Computed values

K2SeS2 (Cmc21); r2SCAN; formation energy: -1.0 eV atom⁻¹
rock-salt LuTe (Fm-3m); r2SCAN+rVV10; formation energy: -1.3 eV atom⁻¹
KNi2Co2Se4 (I-4m2); r2SCAN+rVV10; formation energy: -0.4 eV atom⁻¹
ZnGe5As2 (P2); r2SCAN+rVV10; formation energy: -0.1 eV atom⁻¹